Calculated properties

[r²SCAN+rVV10] Au_4 adsorbed on pristine β-Si3N4(0001), lowest total energy among the structures sampled, no cluster-surface reaction (remark: this method missed its lab check; the surface is metastable, as it has a lower form): average adatom–adatom binding energy per atom of the cluster, isolated-adatom reference (positive = attractive) = 0.62 eV, energy to remove one atom from the cluster as an isolated adatom = 0.59 eV, energy per atom relative to the bulk metal = 0.42 eV, mean adsorption energy per atom relative to free atoms (positive = exothermic) = 3.40 eV, splitting energy into 2-atom + 2-atom adsorbed clusters = 0.45 eV
[PBEsol on rescaled r²SCAN geometries] VSi2 (vanadium disilicide) (P6_222, hexagonal), freestanding 0.84-nm-thick (0001)-oriented thin film, 4 monolayers (remark: not checked against measurements): formation energy per atom relative to the parent bulk crystal at 0 K = 0.440 eV/atom, energy relative to bulk, normalised to the nominal surface area (T = 0 K) = 2.39 J/m2
[ωB97M-V//ωB97X-D3(BJ)] gaseous Co(allyl), name: (allyl)cobalt (remark: a ground state's spin is unsure): contribution of cobalt 4s atomic orbitals to the molecular orbital holding the excess electron in the relaxed anion = 68 %, contribution of carbon 2p atomic orbitals to the molecular orbital holding the excess electron in the relaxed anion = 5 %, proportion of the additional electron's orbital in the relaxed negative ion not described by the free atoms' occupied shells = 23 %, r_rms (added-electron orbital, anion at its optimized geometry) = 2.4 Å
[HSE06] InGaZnO4 (IGZO) (P2/m, monoclinic), Rh on the Ga site (Rh_Ga), ordered cations, ground-state configuration in each charge state (remark: the supercell may bias an open shell's anisotropy; not checked against measurements): change in defect formation energy at -1.5% volumetric strain under hydrostatic deformation, charge state 0 = 73 meV, change in defect formation energy at +1.5% volumetric strain under hydrostatic deformation, charge state 0 = -70 meV, ΔE_form (-2% biaxial strain, (001) plane, q = 0) = 197 meV, ΔE_form (+2% biaxial strain, (001) plane, q = 0) = -143 meV, formation energy relative to the unstrained crystal at -1% strain under [100] uniaxial stress, defect charge 0 = 21 meV, formation energy relative to the unstrained crystal at +1% strain under [100] uniaxial stress, defect charge 0 = -22 meV